Computed values

r2SCAN predicts that Nb4PtC2 [Cmcm] has a reflectance (450 nm) of 49 %, a reflectance (550 nm) of 52 %, a reflectance (633 nm) of 58 % and a reflectance (650 nm) of 58 %.
r2SCAN gives Nb6NiAl2 [P-62m] an electrons per atom (filled shells, Nb 4d) of 4.3, a band centre from the Fermi level (filled shells, Nb 4d) of -1.90 eV, an electrons per atom (filled shells, Ni 3d) of 8.6, a band centre from the Fermi level (filled shells, Ni 3d) of -3.04 eV, an electrons per atom (filled shells, Al 3p) of 2.2 and a band centre from the Fermi level (filled shells, Al 3p) of -2.35 eV.